Simulation summary

Q: What does DFT-PBE give for scacchite (manganese chloride)?
A: The μ_spin(Mn) is 4.35 μ_B.